At the PET-MAD-S 1.6+D3(BJ) (machine-learned potential) level, GaScAl$_2$O$_6$ (R3) (-2.25% equibiaxial strain in (0001), other strain components zero) shows a strain-induced change in total energy of 18.19 meV per atom and an average in-plane normal stress (+ tensile, − compressive) of -14.30 GPa.

At the PBE level, HfWO$_5$ (Amm2) shows a mass per unit volume of 7.270 g/cc, an average nearest-neighbor distance ⟨d$_{NN}$⟩ of 1.919 Å, an a-axis lattice constant of 3.864 Å, a unit cell dimension b of 3.861 Å, a cell length c of 13.54 Å and an average distance from the Hf site to its 5 nearest neighbors of 2.052 Å.

According to HSE06@PBE, a freestanding sheet of Hf$_2$S$_3$Se has a computed bandgap of 1.80 eV.

According to PET-OMat-S (machine-learned potential), Ru$_{11}$Rh (Amm2) (-1.2% biaxial strain parallel to (010)) has a strain-induced change in total energy of 7.460 meV per atom and an average in-plane normal stress (+ tensile, − compressive) of -7.482 GPa.

At the HSE06 level, Ag$_2$CaNI (P4/mmm) shows a computed bandgap of 1.06 eV.

At the LDA level, SnSi$_4$C$_5$ (R3m) (remark: doubtful: it includes the strain energy of another functional's geometry) shows a formation energy of 0.05 eV/atom.

According to PET-OMAD-S (machine-learned potential), HgZn$_3$S$_2$Se$_2$ (P3m1) has a formation energy of -0.57 eV/atom.

At the r2SCAN level, Hf2TiGeO8 (Cm) (+1% biaxial strain in the (001) plane) shows a first-shell O bond distance (max.) of 2.239 Å and an out-of-plane strain ε$_⊥$ for the (001) orientation of -0.728 %.

At the HSE06 level, Ga2BAs3 (P3m1) (+2% biaxial strain in the (0001) plane) shows a computed minimum vertical band gap of 0.432 eV.

According to optB88-vdW, rock-salt AgF (-1.2% uniaxial strain parallel to [001]) (remark: doubtful; without LO-TO splitting) has a highest Γ-point phonon frequency of 190 1/cm. Experiment gives unstrained AgF (NaCl structure, Fm-3m) a zone-centre TO phonon of 5.1 THz, or 170 cm⁻¹.

According to LDA, CoSbS (P2$_1$3) (-1% uniaxial strain parallel to [001]) has a computed minimum vertical band gap of 0.684 eV. When unstrained CoSbS (Pbca) is measured, the band gap is 0.69 eV (thermal gap from high-temperature resistivity, Arrhenius fit of resistivity).

According to r2SCAN, rutile WO$_2$ (remark: doubtful) has a DOS within ~0.2 eV of E$_F$ of 0.214 states/eV per atom.